* Hf(NH2)Cl adsorbed on Hf/N-terminated HfN(100): rev-vdW-DF2 (remark: the program warned about an electronic state) d(Hf_ads–N_surf), shortest 2.07 Å, minimum Hf(ads)-Hf(surf) bond distance 3.10 Å, d(Cl_ads–Hf_surf), shortest 2.70 Å, d(N_ads–Hf_surf), shortest 2.33 Å, intramolecular Hf–Cl bond length of the adsorbed species 2.48 Å, intramolecular Hf–N bond length of the adsorbed species 2.15 Å